At the r2SCAN+rVV10 with independent particles and HSE06's gap, at long wavelengths level, Cu4Se4Ti in I-42m, tetragonal shows a long-wave birefringence by independent particles of 0.030 and a long-wave refractive index by independent particles of 3.02. At the r2SCAN with independent particles and G0W0's gap, at long wavelengths level, MgCd4Se5 in I-4 shows a long-wave birefringence by independent particles of 0.001 and a long-wave refractive index by independent particles of 2.33.